Relaxed structures from a DFT study of these cases:
- As on Ga's site with added H near the interface of Al2O3 on As-terminated In0.5Ga0.5As(001)
- As on Ga's site near the interface of Al2O3 on As-terminated In0.5Ga0.5As(001)

They can include metastable forms and reference structures, such as a clean host or a free molecule. Learned potentials proposed many of the starting structures, and made any amorphous part.

A periodic cell (Al58As57Ga23H5In24O81, net moment 1 μB), relaxed in r2SCAN:
248
Lattice="11.849 0 0 0 11.7451 0 -0.5169 -0.4714 31.2563" pbc="T T T"
As 0.948 0.769 0.225
As 7.963 2.1 0.234
As 4.161 4.742 0.199
As 8.14 7.769 0.252
As 10.685 4.881 0.391
H 5.27 5.768 0.37
As 0.703 6.555 0.472
As 3.495 9.395 0.639
As 9.627 9.732 0.622
In 5.822 8.756 1.546
In -0.012 2.802 1.554
Ga 2.68 11.515 1.6
Ga 8.553 0.042 1.727
In 5.754 2.984 1.675
Ga 2.652 5.773 1.878
Ga 9.038 5.978 1.853
In 11.725 8.657 1.869
As 4.143 1.352 2.999
As 10.114 1.425 3.09
As 7.423 4.454 3.104
As 4.216 7.229 3.171
As 7.288 10.215 3.187
As 1.454 4.18 3.27
As 1.426 10.175 3.296
As 10.176 7.327 3.499
In 5.7 -0.035 4.62
Ga 2.896 2.804 4.636
Ga 8.728 2.865 4.567
In 5.747 5.755 4.679
Ga 2.843 8.683 4.663
Ga 8.688 8.797 4.74
In 11.619 11.667 4.652
In 11.756 5.686 4.767
As 1.452 1.398 6.054
As 7.361 1.4 6.073
As 10.063 4.264 6.145
As 7.327 7.269 6.126
As 4.172 10.197 6.114
As 4.215 4.244 6.166
As 1.486 7.23 6.16
As 10.063 10.227 6.183
Ga 2.813 -0.027 7.507
Ga 8.704 -0.05 7.6
In 11.718 2.821 7.596
Ga 2.832 5.751 7.591
Ga 8.699 5.787 7.569
In 5.77 8.74 7.612
In 11.683 8.7 7.596
In 5.816 2.809 7.655
As 1.405 10.332 8.932
As 4.188 7.225 9.039
As 4.189 1.322 9.081
As 10.096 1.372 9.067
As 1.482 4.277 9.068
As 7.384 4.333 9.093
As 10.056 7.226 9.06
As 7.372 10.206 9.083
Ga 2.836 8.891 10.252
Ga 8.772 2.854 10.531
In 11.65 5.696 10.483
In -0.172 -0.081 10.568
In 5.804 -0.103 10.605
Ga 2.883 2.836 10.551
In 5.687 5.696 10.583
Ga 8.709 8.716 10.557
As 1.237 7.606 11.557
As 1.435 1.415 12.01
As 7.399 1.437 12.031
As 7.313 7.196 11.995
As 4.185 10.074 11.957
As 10.102 10.168 12.041
As 10.154 4.226 12.083
As 4.077 4.309 12.111
H 2.35 6.834 12.215
Ga 2.801 -0.164 13.316
Ga 8.666 5.693 13.41
Ga 8.744 -0.057 13.464
In 5.756 2.865 13.506
In -0.161 8.659 13.523
In 5.644 8.514 13.553
In -0.126 2.762 13.671
As 2.182 5.526 14.034
As 4.179 1.204 14.808
As 1.458 10.217 14.84
As 7.385 10.165 14.826
As 10.02 7.09 14.859
As 7.322 4.372 15.057
As 3.89 6.964 15.08
As 10.119 1.284 15.156
As 1.291 3.934 15.634
Ga 8.77 8.713 16.277
Ga 2.826 8.822 16.345
In 5.678 11.463 16.342
Ga 8.685 2.873 16.468
Ga 2.862 2.215 16.613
In 5.544 5.611 16.645
In 11.46 5.759 16.603
In -0.098 11.453 16.637
As 6.574 7.92 17.506
As 0.716 7.956 17.555
H 8.46 0.27 17.737
As 7.339 1.291 17.778
As 2.133 0.311 17.924
As 4.59 3.381 17.887
As 10.579 9.425 17.923
As 4.661 9.576 17.874
As 9.916 4.471 18.299
H 1.023 7.7 19.018
Al 2.986 3.96 19.467
O 9.626 -0.25 19.759
O 1.388 4.675 19.751
O 6.854 5.9 19.841
Al -0.182 3.745 19.871
Al 6.908 7.849 19.911
O 0.011 1.957 19.961
Al 8.605 5.701 19.997
Al 1.578 1.042 20.138
Al 7.492 1.731 20.206
O 6.941 9.626 20.175
O 4.558 0.389 20.306
O 8.758 7.48 20.418
Al 10.42 1.043 20.518
O 9.153 2.325 20.538
Al 8.345 10.662 20.524
O 3.806 5.187 20.557
Al 5.643 10.847 20.639
Al 4.529 2.025 20.682
O 2.724 2.502 20.674
O 6.155 2.813 20.708
Al 5.459 5.765 20.901
O 7.152 0.164 20.981
Al 2.116 5.86 21.045
O 5.444 7.534 21.094
O 1.133 -0.097 21.36
O 2.624 7.534 21.416
O 11.147 3.864 21.598
O 8.735 4.955 21.622
O 0.378 6.396 21.61
Al 9.846 8.24 21.67
O -0.307 8.896 21.867
O 9.129 9.864 21.893
Al 9.341 3.322 22.031
Al 4.133 8.339 22.016
O 4.73 10.056 22.013
O 10.502 0.737 22.298
O 6.236 5.142 22.419
Al 1.076 7.852 22.413
Al 0.647 10.4 22.413
O 4.432 2.681 22.461
Al 6.191 3.334 22.46
O 1.989 4.766 22.493
Al 0.189 4.987 22.636
O 7.807 2.554 22.663
Al 2.721 3.192 22.708
Al 7.926 5.907 22.932
O 9.298 7.16 22.999
O 1.933 9.393 23.057
Al 9.735 10.846 23.235
Al 11.42 1.845 23.347
O 1.244 2.434 23.304
Al 4.795 10.989 23.581
O 10.109 3.001 23.687
O 4.108 7.727 23.719
O 5.894 0.751 23.754
O 11.405 10.726 23.85
O 8.472 0.021 24.021
Al 7.478 1.48 24.023
O 3.535 0.527 24.111
O 1.244 7.281 24.105
O 7.099 7.073 24.228
O 6.117 3.156 24.312
O 11.446 5.17 24.319
Al 4.641 1.951 24.429
O 8.316 4.86 24.392
O 6.134 10.008 24.368
O 9.058 9.438 24.54
O 3.237 3.304 24.6
Al 8.819 7.717 24.631
Al 2.59 8.561 24.576
Al 5.404 7.192 24.782
Al 9.961 4.299 24.905
O 3.769 9.977 24.851
O -0.017 1.409 25.026
Al 7.713 10.446 24.965
Al 6.684 4.626 25.108
Al 1.541 2.407 25.198
O 5.129 5.487 25.264
Al 0.838 6.044 25.336
Al -0.123 -0.277 25.418
Al 3.025 -0.285 25.67
O 7.905 1.669 25.813
Al 3.619 4.617 25.798
O 2.509 5.914 25.943
O 1.366 10.751 25.949
O 9.583 6.959 25.962
Al 5.318 9.855 25.991
O 1.002 3.725 26.215
O 2.465 1.319 26.276
O 4.946 1.976 26.258
O 5.334 8.096 26.314
O 2.247 8.445 26.332
O 10.322 0.042 26.491
O 9.87 3.458 26.453
Al 9.533 1.67 26.608
O 7.106 10.265 26.6
Al 6.561 2.33 26.765
O 6.829 4.093 26.755
O 0.317 6.695 26.912
O 4.421 11.125 26.876
Al 10.61 7.543 27.235
O 11.158 9.246 27.262
O 3.522 3.86 27.444
Al 1.151 9.56 27.352
Al 3.51 2.041 27.532
Al 2.166 6.986 27.479
Al 1.121 3.671 27.963
Al 5.223 7.625 28.049
Al 10.627 10.815 27.995
Al 9.706 3.713 28.306
Al 6.771 4.85 28.347
O 3.853 6.534 28.254
Al 7.689 10.026 28.263
O 9.389 1.938 28.379
O 6.906 2.021 28.428
O 6.605 6.585 28.422
O 8.406 8.474 28.369
O 0.465 11.128 28.382
O 1.855 2.139 28.603
Al 4.756 11.226 28.643
O 11.37 4.114 28.668
O 1.704 5.296 28.695
O 1.783 8.444 28.669
O 9.051 11.119 28.722
O 8.478 4.916 28.762
O 10.351 6.766 28.829
O 4.714 9.166 28.776
O 4.458 1.345 28.902
Al 3.633 4.896 28.971
O 6.549 11.179 29.02
Al 8.453 6.868 29.09
Al 8.01 0.813 29.211
O 5.436 4.1 29.209
O 2.977 11.043 29.169
Al 1.557 0.468 29.342
Al -0.07 5.744 29.333
Al 3.07 9.282 29.583
Al 5.678 2.36 29.7
H 9.543 9.446 30.45

A periodic cell (Al58As57Ga23H5In24O81, net moment 1 μB), relaxed in r2SCAN:
248
Lattice="11.849 0 0 0 11.7451 0 -0.5169 -0.4714 31.2563" pbc="T T T"
As 0.947 0.757 0.227
As 7.953 2.087 0.228
As 4.155 4.729 0.195
As 8.138 7.756 0.254
As 10.68 4.871 0.395
H 5.264 5.756 0.366
As 0.701 6.54 0.473
As 3.495 9.382 0.637
As 9.623 9.72 0.623
In 5.823 8.744 1.545
In -0.018 2.788 1.554
Ga 2.678 11.5 1.598
Ga 8.548 0.03 1.726
In 5.749 2.975 1.669
Ga 2.652 5.753 1.88
Ga 9.038 5.969 1.858
In 11.724 8.646 1.866
As 4.142 1.337 2.999
As 10.11 1.413 3.094
As 7.42 4.444 3.103
As 4.217 7.217 3.17
As 7.289 10.199 3.195
As 1.453 4.158 3.275
As 1.423 10.164 3.299
As 10.178 7.319 3.505
In 5.701 -0.045 4.62
Ga 2.886 2.77 4.644
Ga 8.723 2.858 4.564
In 5.758 5.756 4.68
Ga 2.842 8.666 4.659
In 11.619 11.659 4.659
In 11.766 5.68 4.765
Ga 8.696 8.79 4.753
As 1.449 1.368 6.09
As 7.363 1.389 6.076
As 4.213 4.233 6.149
As 10.073 4.253 6.138
As 7.337 7.261 6.148
As 4.161 10.19 6.11
As 1.493 7.22 6.17
As 10.074 10.218 6.199
Ga 2.797 -0.081 7.551
Ga 8.709 -0.054 7.608
In 5.788 2.785 7.635
In 11.712 2.817 7.61
Ga 2.825 5.709 7.582
Ga 8.748 5.789 7.57
In 11.697 8.693 7.617
In 5.768 8.758 7.604
As 4.164 7.224 9.024
As 1.435 10.246 9.015
As 4.178 1.315 9.083
As 10.107 1.356 9.082
As 1.442 4.31 9.082
As 7.446 4.253 9.055
As 10.082 7.227 9.093
As 7.363 10.216 9.089
In 5.993 5.941 10.343
Ga 2.833 8.798 10.414
Ga 2.798 2.8 10.502
In -0.159 -0.106 10.579
In 5.807 -0.078 10.617
Ga 8.828 2.838 10.59
In -0.155 5.776 10.59
Ga 8.739 8.755 10.557
H 4.43 5.367 11.619
As 1.397 7.468 11.843
As 1.407 1.412 12.024
As 4.21 10.109 11.976
As 7.399 1.451 12.051
As 10.192 4.226 12.117
As 7.378 7.261 12.065
As 10.076 10.212 12.056
As 3.834 4.132 12.328
Ga 2.804 -0.141 13.328
Ga 8.709 5.684 13.446
Ga 8.756 -0.008 13.512
In -0.197 8.693 13.505
In 5.806 2.852 13.598
In 5.687 8.618 13.585
As 2.154 5.931 13.697
In -0.055 2.815 13.76
As 4.146 1.221 14.849
As 1.409 10.273 14.827
As 10.042 7.091 14.891
As 7.417 10.203 14.872
As 3.899 7.107 14.965
As 7.318 4.417 15.095
As 10.129 1.331 15.179
As 1.478 4.015 15.545
Ga 8.762 8.689 16.306
Ga 2.784 8.886 16.322
In 5.662 11.478 16.362
Ga 8.697 2.911 16.507
In 11.551 5.678 16.55
Ga 2.727 2.195 16.648
In 5.416 5.61 16.607
In -0.124 11.466 16.669
As 0.713 7.934 17.52
As 6.511 7.904 17.482
H 8.452 0.288 17.731
As 7.331 1.309 17.775
As 4.55 3.347 17.864
As 10.582 9.4 17.932
As 4.622 9.592 17.877
As 2.13 0.236 17.963
As 9.931 4.494 18.282
H 1.072 7.716 18.977
Al 2.972 3.949 19.458
O 9.612 -0.265 19.747
O 1.375 4.664 19.748
O 6.844 5.887 19.825
Al -0.192 3.73 19.859
Al 6.888 7.835 19.889
O 0 1.941 19.953
Al 8.596 5.693 19.982
Al 1.568 1.025 20.15
Al 7.478 1.723 20.201
O 6.926 9.612 20.154
O 4.543 0.384 20.309
O 8.74 7.471 20.406
Al 10.405 1.029 20.507
O 9.141 2.312 20.531
O 3.794 5.176 20.548
Al 8.329 10.648 20.509
Al 5.624 10.833 20.619
Al 4.516 2.021 20.675
O 2.708 2.495 20.681
O 6.143 2.806 20.704
Al 5.45 5.75 20.886
O 7.137 0.15 20.968
Al 2.104 5.849 21.038
O 5.431 7.519 21.082
O 1.119 -0.092 21.39
O 2.611 7.524 21.41
O 11.137 3.849 21.59
O 8.726 4.944 21.608
O 0.365 6.383 21.607
Al 9.829 8.23 21.658
O -0.322 8.885 21.862
O 9.111 9.853 21.883
Al 9.331 3.311 22.02
Al 4.123 8.325 22.006
O 4.72 10.043 22.003
O 10.483 0.72 22.289
O 6.227 5.132 22.41
Al 1.062 7.84 22.406
Al 0.631 10.386 22.415
O 4.422 2.672 22.46
Al 6.181 3.325 22.455
O 1.981 4.757 22.488
Al 0.181 4.971 22.628
O 7.796 2.544 22.656
Al 2.707 3.178 22.691
Al 7.916 5.893 22.918
O 9.282 7.15 22.989
O 1.919 9.381 23.053
Al 9.72 10.838 23.221
Al 11.41 1.827 23.333
O 1.23 2.429 23.298
Al 4.784 10.978 23.569
O 5.883 0.741 23.747
O 10.1 2.984 23.677
O 4.096 7.716 23.711
O 11.386 10.709 23.848
O 8.459 0.008 24.017
Al 7.467 1.468 24.015
O 3.524 0.515 24.105
O 1.23 7.273 24.101
O 7.086 7.051 24.229
O 6.107 3.148 24.309
O 11.436 5.157 24.313
Al 4.629 1.942 24.419
O 8.31 4.847 24.381
O 6.121 9.997 24.361
O 9.042 9.423 24.533
O 3.222 3.29 24.595
Al 8.806 7.702 24.625
Al 2.578 8.55 24.568
Al 5.389 7.18 24.775
O 3.756 9.966 24.845
Al 9.952 4.282 24.893
O -0.027 1.392 25.013
Al 7.7 10.431 24.957
Al 6.674 4.624 25.097
Al 1.529 2.394 25.189
O 5.113 5.475 25.26
Al 0.823 6.038 25.328
Al -0.136 -0.291 25.411
Al 3.012 -0.297 25.662
O 7.896 1.659 25.806
Al 3.604 4.603 25.789
O 2.491 5.898 25.939
O 1.353 10.737 25.945
O 9.571 6.951 25.96
Al 5.305 9.843 25.982
O 0.986 3.703 26.215
O 2.452 1.305 26.271
O 4.935 1.965 26.252
O 5.321 8.084 26.308
O 2.236 8.431 26.326
O 9.86 3.447 26.444
O 10.313 0.031 26.488
Al 9.523 1.658 26.598
O 7.093 10.25 26.594
O 6.82 4.088 26.745
Al 6.55 2.325 26.752
O 0.305 6.683 26.911
O 4.407 11.111 26.871
Al 10.598 7.533 27.232
O 11.148 9.234 27.261
Al 1.141 9.547 27.346
O 3.511 3.847 27.438
Al 3.501 2.028 27.522
Al 2.156 6.973 27.471
Al 1.108 3.654 27.96
Al 5.213 7.612 28.042
Al 10.618 10.805 27.991
O 3.842 6.522 28.248
Al 9.695 3.702 28.292
Al 6.761 4.839 28.339
Al 7.678 10.015 28.256
O 9.378 1.927 28.37
O 6.895 2.013 28.417
O 6.596 6.575 28.421
O 8.396 8.463 28.371
O 0.456 11.115 28.383
O 1.846 2.125 28.602
Al 4.747 11.215 28.636
O 11.357 4.101 28.667
O 1.694 5.28 28.693
O 1.775 8.432 28.666
O 9.041 11.108 28.717
O 8.468 4.904 28.758
O 10.341 6.754 28.828
O 4.706 9.153 28.773
O 4.448 1.333 28.895
Al 3.622 4.883 28.961
O 6.539 11.171 29.013
Al 8.443 6.855 29.086
Al 7.999 0.804 29.198
O 5.425 4.09 29.203
O 2.969 11.03 29.17
Al 1.55 0.455 29.338
Al -0.079 5.731 29.328
Al 3.063 9.269 29.578
Al 5.668 2.349 29.689
H 9.533 9.436 30.449

A periodic cell (Al58As57Ga23H5In24O81, charge +1), relaxed in r2SCAN:
248
Lattice="11.849 0 0 0 11.7451 0 -0.5169 -0.4714 31.2563" pbc="T T T"
As 0.939 0.744 0.232
As 7.954 2.079 0.243
As 4.152 4.73 0.209
As 8.133 7.751 0.264
As 10.674 4.862 0.408
H 5.262 5.755 0.388
As 0.695 6.528 0.488
As 3.489 9.369 0.644
As 9.618 9.713 0.635
In 5.819 8.738 1.546
In -0.022 2.777 1.557
Ga 2.671 11.488 1.602
Ga 8.542 0.021 1.738
In 5.74 2.965 1.675
Ga 2.647 5.747 1.898
Ga 9.029 5.96 1.865
In 11.716 8.634 1.874
As 4.13 1.328 3.009
As 10.106 1.405 3.104
As 7.41 4.434 3.111
As 4.213 7.217 3.186
As 7.277 10.19 3.205
As 1.447 4.14 3.287
As 1.418 10.153 3.304
As 10.165 7.311 3.513
In 5.686 -0.057 4.625
Ga 8.712 2.849 4.563
Ga 2.879 2.755 4.659
In 5.747 5.742 4.687
Ga 2.835 8.666 4.669
In 11.61 11.641 4.658
In 11.757 5.67 4.758
Ga 8.681 8.779 4.756
As 1.446 1.331 6.107
As 7.351 1.377 6.075
As 10.06 4.25 6.136
As 4.157 10.184 6.139
As 4.2 4.226 6.164
As 1.482 7.211 6.165
As 7.325 7.252 6.159
As 10.062 10.206 6.202
Ga 2.794 -0.102 7.589
Ga 8.693 -0.067 7.6
In 5.797 2.79 7.633
In 11.684 2.784 7.581
Ga 2.827 5.729 7.582
Ga 8.737 5.782 7.569
In 5.755 8.734 7.626
In 11.692 8.682 7.6
As 1.425 4.286 9.041
As 7.426 4.281 9.05
As 4.177 1.333 9.107
As 10.083 1.343 9.078
As 4.168 7.2 9.052
As 10.083 7.23 9.096
As 1.415 10.209 9.052
As 7.359 10.203 9.091
Ga 2.816 8.742 10.43
Ga 2.72 2.782 10.494
Ga 8.763 2.825 10.542
In 11.599 5.632 10.528
In 5.835 5.762 10.468
In 5.781 -0.116 10.61
In 11.67 -0.106 10.569
Ga 8.711 8.725 10.559
As 1.305 7.322 11.848
As 4.262 4.188 11.926
As 1.377 1.416 12.027
As 7.371 1.431 12.036
As 7.327 7.244 12.021
As 4.202 10.067 11.997
As 10.091 10.173 12.049
As 10.105 4.185 12.107
H 4.117 7.069 12.124
As 3.188 6.194 12.96
Ga 2.81 -0.133 13.287
Ga 8.678 5.719 13.408
Ga 8.796 0.016 13.5
In 5.831 8.722 13.627
In 11.615 8.665 13.582
In 5.813 2.808 13.662
In -0.079 2.863 13.729
As 4.099 1.246 14.834
As 1.396 10.294 14.789
As 9.992 7.087 14.92
As 7.463 10.318 14.932
As 4.087 7.175 15.02
As 7.348 4.417 15.081
As 10.148 1.363 15.167
As 1.521 4.301 15.198
Ga 8.785 8.751 16.322
Ga 2.735 8.914 16.286
In 5.615 -0.203 16.394
Ga 2.662 2.482 16.461
Ga 8.71 2.916 16.517
In 11.566 5.676 16.514
In -0.121 -0.241 16.65
In 5.537 5.593 16.67
As 0.709 7.942 17.505
As 6.544 7.933 17.475
H 8.421 0.307 17.75
As 2.121 0.482 17.82
As 7.313 1.343 17.799
As 4.524 3.407 17.782
As 4.601 9.57 17.816
As 10.613 9.441 17.943
As 9.956 4.502 18.269
H 1.108 7.736 18.952
Al 2.989 3.946 19.455
O 9.614 -0.245 19.737
O 1.389 4.664 19.749
O 6.849 5.901 19.813
Al -0.181 3.744 19.87
Al 6.891 7.852 19.894
O -0.006 1.958 19.957
Al 8.603 5.71 19.98
Al 1.562 1.045 20.093
O 6.921 9.637 20.143
Al 7.466 1.745 20.235
O 4.554 0.356 20.3
O 8.744 7.49 20.396
Al 10.403 1.047 20.508
O 9.137 2.333 20.529
O 3.806 5.17 20.548
Al 8.34 10.663 20.506
O 2.732 2.482 20.633
O 6.093 2.799 20.712
Al 5.656 10.848 20.684
Al 4.491 1.97 20.75
Al 5.455 5.759 20.88
O 7.155 0.163 20.998
Al 2.115 5.846 21.04
O 5.437 7.531 21.077
O 1.132 -0.117 21.302
O 2.623 7.522 21.408
O 11.135 3.868 21.594
O 8.721 4.96 21.604
O 0.375 6.391 21.6
Al 9.837 8.239 21.658
O -0.315 8.892 21.849
O 9.117 9.862 21.875
Al 9.329 3.328 22.023
Al 4.127 8.327 22.017
O 4.736 10.043 22.03
O 10.495 0.735 22.285
O 6.222 5.139 22.403
Al 1.071 7.852 22.397
Al 0.645 10.399 22.384
O 4.398 2.66 22.49
Al 6.163 3.336 22.464
O 1.98 4.763 22.497
O 7.783 2.552 22.639
Al 0.178 4.99 22.634
Al 2.705 3.203 22.77
Al 7.911 5.903 22.924
O 9.283 7.158 22.985
O 1.932 9.394 23.038
Al 9.727 10.839 23.222
Al 11.401 1.84 23.349
O 1.229 2.422 23.318
Al 4.787 10.977 23.599
O 5.884 0.747 23.743
O 10.09 2.999 23.68
O 4.099 7.717 23.718
O 11.402 10.723 23.827
O 8.467 0.018 24.012
Al 7.47 1.476 24.011
O 3.528 0.513 24.125
O 1.228 7.291 24.094
O 7.087 7.067 24.221
O 6.104 3.153 24.31
O 11.438 5.167 24.32
Al 4.632 1.938 24.441
O 8.302 4.854 24.384
O 6.131 10.01 24.38
O 9.053 9.435 24.526
O 3.22 3.296 24.62
Al 8.809 7.713 24.622
Al 2.578 8.561 24.57
Al 5.393 7.184 24.784
Al 9.949 4.297 24.904
O 3.762 9.963 24.858
O -0.046 1.393 25.028
Al 7.715 10.446 24.97
Al 6.674 4.619 25.114
Al 1.513 2.382 25.221
O 5.116 5.479 25.269
Al 0.816 6.069 25.328
Al -0.14 -0.299 25.408
Al 3.014 -0.303 25.68
O 7.896 1.661 25.804
Al 3.604 4.612 25.812
O 2.478 5.895 25.942
O 1.351 10.732 25.942
O 9.572 6.955 25.955
Al 5.319 9.843 26.002
O 0.975 3.686 26.242
O 2.452 1.297 26.289
O 4.939 1.963 26.264
O 5.331 8.084 26.318
O 2.234 8.428 26.328
O 9.856 3.451 26.449
O 10.306 0.02 26.486
Al 9.528 1.657 26.597
O 7.11 10.252 26.606
Al 6.555 2.317 26.767
O 6.818 4.081 26.759
O 0.298 6.692 26.914
O 4.414 11.108 26.884
Al 10.587 7.536 27.242
O 11.146 9.235 27.266
Al 1.138 9.543 27.349
Al 3.5 2.028 27.541
O 3.513 3.847 27.452
Al 2.15 6.97 27.481
Al 1.103 3.65 27.982
Al 10.621 10.807 27.996
Al 5.213 7.609 28.051
O 3.841 6.517 28.25
Al 9.694 3.698 28.299
Al 7.689 10.008 28.27
O 9.382 1.921 28.37
O 6.901 2.008 28.431
Al 6.759 4.835 28.353
O 6.595 6.57 28.433
O 8.406 8.454 28.373
O 0.461 11.116 28.382
O 1.852 2.124 28.621
O 11.353 4.096 28.687
O 1.688 5.284 28.703
O 1.774 8.431 28.669
O 9.049 11.102 28.732
Al 4.751 11.21 28.651
O 8.467 4.899 28.768
O 10.341 6.749 28.836
O 4.706 9.149 28.783
O 4.453 1.329 28.906
Al 3.622 4.882 28.976
O 6.546 11.164 29.024
Al 8.443 6.849 29.096
Al 8.006 0.797 29.209
O 5.425 4.084 29.219
O 2.973 11.028 29.183
Al 1.551 0.45 29.348
Al -0.082 5.729 29.341
Al 3.062 9.265 29.584
Al 5.672 2.343 29.701
H 9.527 9.434 30.461

A periodic cell (Al58As57Ga23H5In24O81, charge +1), relaxed in r2SCAN:
248
Lattice="11.849 0 0 0 11.7451 0 -0.5169 -0.4714 31.2563" pbc="T T T"
As 0.921 0.736 0.221
As 7.951 2.076 0.249
As 4.134 4.713 0.205
As 8.115 7.743 0.255
As 10.646 4.84 0.398
H 5.241 5.738 0.401
As 0.667 6.507 0.486
As 3.466 9.357 0.638
As 9.598 9.704 0.633
In 5.793 8.725 1.542
In 11.8 2.76 1.552
Ga 2.646 11.474 1.595
Ga 8.521 0.008 1.735
In 5.718 2.945 1.67
Ga 2.615 5.724 1.89
Ga 9.002 5.942 1.853
In 11.691 8.615 1.869
As 4.104 1.312 2.998
As 10.08 1.391 3.1
As 7.383 4.417 3.101
As 4.179 7.196 3.169
As 7.251 10.178 3.197
As 1.411 4.126 3.284
As 1.391 10.135 3.293
As 10.136 7.293 3.502
Ga 2.849 2.739 4.645
Ga 8.683 2.833 4.558
In 11.581 11.622 4.646
In 5.655 11.671 4.618
In 5.707 5.719 4.669
Ga 2.805 8.643 4.655
Ga 8.649 8.758 4.745
In 11.71 5.647 4.761
As 1.417 1.317 6.085
As 7.319 1.364 6.067
As 10.007 4.235 6.144
As 7.28 7.229 6.133
As 4.125 10.159 6.118
As 4.169 4.205 6.151
As 1.451 7.185 6.15
As 10.031 10.187 6.185
Ga 8.663 -0.086 7.581
In 5.765 2.774 7.628
In 11.663 2.776 7.558
Ga 2.794 5.703 7.572
Ga 8.651 5.756 7.575
In 5.72 8.706 7.605
In 11.656 8.657 7.58
Ga 2.76 11.621 7.559
As 10.054 1.339 9.044
As 1.402 4.259 9.035
As 4.125 7.192 9.037
As 1.389 10.19 9.015
As 4.146 1.295 9.078
As 7.314 4.295 9.095
As 10.024 7.204 9.052
As 7.327 10.176 9.064
Ga 2.782 8.731 10.405
In 11.634 -0.134 10.52
Ga 2.731 2.763 10.475
Ga 8.728 2.822 10.495
In 11.594 5.675 10.477
Ga 8.681 8.702 10.526
In 5.757 -0.142 10.582
In 5.692 5.771 10.558
As 1.236 7.389 11.769
As 1.389 1.347 11.974
As 7.404 1.368 11.985
As 4.149 4.156 11.995
As 10.085 4.202 12.037
As 7.324 7.199 12.002
As 4.173 10.043 11.967
As 10.062 10.156 12.014
H 2.163 6.54 12.596
Ga 2.799 -0.178 13.3
Ga 8.655 5.67 13.411
Ga 8.765 -0.047 13.465
In 5.836 2.757 13.532
In 5.743 8.607 13.546
In 11.613 8.675 13.51
In -0.171 2.748 13.556
As 3.503 4.807 14.359
As 4.142 1.205 14.798
As 1.376 10.267 14.795
As 9.974 7.107 14.859
As 7.409 10.233 14.866
As 3.942 7.13 14.978
As 10.121 1.331 15.144
As 7.308 4.383 15.052
As 1.319 4.058 15.318
Ga 8.767 8.742 16.295
Ga 2.748 8.919 16.303
In 5.651 -0.238 16.367
Ga 2.778 2.33 16.532
Ga 8.687 2.907 16.475
In 11.494 5.795 16.534
In -0.131 -0.249 16.631
In 5.535 5.691 16.629
As 0.71 7.986 17.532
As 6.592 7.955 17.51
H 8.44 0.304 17.745
As 7.325 1.333 17.788
As 4.556 3.46 17.778
As 4.638 9.56 17.818
As 2.111 0.385 17.853
As 10.583 9.451 17.924
As 9.975 4.49 18.26
H 1.05 7.718 18.983
Al 3.013 3.958 19.452
O 9.632 -0.23 19.74
O 1.411 4.676 19.748
O 6.875 5.911 19.823
Al -0.156 3.755 19.874
Al 6.921 7.865 19.915
O 0.015 1.968 19.95
Al 8.628 5.721 19.983
Al 1.58 1.049 20.102
Al 7.482 1.755 20.227
O 6.943 9.647 20.17
O 4.575 0.363 20.3
O 8.773 7.498 20.403
Al 10.42 1.063 20.509
O 9.152 2.35 20.524
Al 8.361 10.677 20.514
O 2.75 2.481 20.597
O 3.826 5.18 20.552
Al 4.504 1.979 20.746
O 6.108 2.805 20.71
Al 5.678 10.86 20.696
Al 5.476 5.768 20.884
O 7.176 0.179 21
Al 2.136 5.855 21.042
O 5.459 7.539 21.086
O 1.145 -0.1 21.321
O 2.642 7.532 21.407
O 11.155 3.875 21.594
O 8.744 4.969 21.607
O 0.394 6.4 21.599
Al 9.858 8.248 21.666
O -0.294 8.901 21.848
O 9.141 9.873 21.879
Al 9.345 3.336 22.026
Al 4.146 8.336 22.021
O 4.75 10.054 22.034
O 10.507 0.755 22.286
O 6.241 5.144 22.405
Al 1.091 7.861 22.396
Al 0.66 10.408 22.392
O 4.404 2.674 22.484
Al 6.177 3.342 22.463
O 1.997 4.776 22.501
O 7.799 2.563 22.641
Al 0.193 5.001 22.636
Al 2.726 3.227 22.804
Al 7.927 5.91 22.929
O 9.3 7.167 22.99
O 1.949 9.403 23.04
Al 9.739 10.85 23.228
O 1.246 2.439 23.327
Al 11.418 1.853 23.351
Al 4.798 10.986 23.603
O 5.896 0.757 23.739
O 10.107 3.013 23.683
O 4.113 7.725 23.72
O 11.413 10.732 23.83
O 8.478 0.03 24.014
Al 7.481 1.487 24.013
O 3.541 0.523 24.13
O 1.243 7.3 24.093
O 7.1 7.079 24.22
O 6.114 3.159 24.309
O -0.397 5.177 24.322
Al 4.647 1.943 24.449
O 8.314 4.861 24.389
O 6.144 10.022 24.384
O 9.065 9.447 24.529
O 3.239 3.307 24.631
Al 8.82 7.724 24.625
Al 2.592 8.569 24.572
Al 5.408 7.192 24.787
Al 9.962 4.307 24.911
O 3.775 9.972 24.86
O -0.032 1.399 25.028
Al 7.727 10.458 24.975
Al 6.686 4.623 25.118
Al 1.521 2.387 25.232
O 5.13 5.487 25.272
Al 0.826 6.084 25.329
Al -0.13 -0.292 25.412
Al 3.026 -0.296 25.684
O 7.904 1.667 25.808
Al 3.619 4.624 25.823
O 2.487 5.902 25.943
O 1.362 10.738 25.939
O 9.583 6.962 25.955
Al 5.331 9.852 26.005
O 0.984 3.69 26.249
O 2.464 1.303 26.295
O 4.951 1.967 26.268
O 5.341 8.093 26.32
O 2.246 8.434 26.328
O 10.315 0.03 26.489
O 9.865 3.458 26.454
Al 9.535 1.665 26.604
O 7.121 10.26 26.609
Al 6.566 2.321 26.777
O 6.824 4.085 26.762
O 0.306 6.703 26.914
O 4.424 11.114 26.888
Al 10.593 7.546 27.244
O 11.153 9.244 27.264
Al 1.146 9.55 27.347
Al 3.509 2.034 27.548
O 3.526 3.854 27.457
Al 2.157 6.977 27.484
Al 1.11 3.656 27.988
Al 10.631 10.815 27.998
Al 5.219 7.616 28.053
Al 9.701 3.704 28.31
O 3.848 6.523 28.251
Al 7.699 10.014 28.273
O 9.389 1.927 28.376
O 6.909 2.014 28.44
Al 6.765 4.841 28.356
O 6.601 6.577 28.426
O 8.416 8.459 28.369
O 0.473 11.123 28.375
O 1.861 2.131 28.626
O 11.361 4.103 28.69
O 1.695 5.293 28.702
O 1.779 8.438 28.667
O 9.058 11.109 28.735
Al 4.759 11.215 28.656
O 8.473 4.908 28.766
O 10.347 6.755 28.835
O 4.711 9.155 28.786
O 4.462 1.335 28.91
Al 3.629 4.889 28.982
O 6.554 11.166 29.027
Al 8.448 6.854 29.095
Al 8.012 0.801 29.218
O 5.434 4.093 29.226
O 2.981 11.035 29.187
Al -0.075 5.737 29.338
Al 1.557 0.456 29.351
Al 3.066 9.272 29.586
Al 5.678 2.351 29.709
H 9.507 9.43 30.461
